Calculations on RuVO$_{2}$F$_{6}$ (Amm2) with r2SCAN+rVV10 yield a calculated ΔE (lowest direct gap − fundamental gap, free-standing 1L) of 0.00 eV, a monolayer ionization potential of 9.39 eV, a vacuum-level shift from one side of a freestanding layer to the other of 0.00 eV, a calculated band gap increase from bulk to freestanding monolayer of 0.04 eV and a net magnetic moment per unit area of a freestanding monolayer of 0 μB per nm².